PdSn17Se36 (space group No. 164)
functional: r2SCAN+rVV10
formation energy: -0.44 eV per atom

CsBa2PtAg4 (space group R-3m), (0001) surface
functional: r2SCAN
work function: 1.14 eV

PbPtS2 (space group No. 36)
functional: r2SCAN
volume: 25.1 Å³ per atom

Ra2CeO4 (space group No. 55)
functional: r2SCAN
formation energy: -3.11 eV per atom

sodium lanthanum disulfide (space group No. 5)
functional: HSE06
theoretical band gap: 3.19 eV

Ca2Ni6In (space group I41/amd)
functional: r2SCAN
formation energy: -0.15 eV per atom

Al4As3Sb on Ge3Sn at −1.2% strain, anion first
functional: PBEsol
size of the barrier's strain: 0.428 %

Rb2Pd2Pt (space group No. 164), (0001) slab
functional: r2SCAN
work function: 2.11 eV

Si: the Si(001) surface with 2 Ge, 1 Sb and 1 Si added, structure 24cbec
functional: r2SCAN
energy from the start: -1.99 eV

Ta-doped WS2 (10^20.5 cm⁻³) grown at 1100 °C with an anion share of 0.6
functional: r2SCAN
log10 of the holes per cm³: 20.50
log10 of the solubility per cm³: 20.82
supersaturation: -0.237 eV

Ca2RuPd (space group No. 225), (331) slab
functional: r2SCAN+rVV10
work function: 2.71 eV

Ba3PN (space group No. 194)
functional: r2SCAN+rVV10
volume: 28.9 Å³ per atom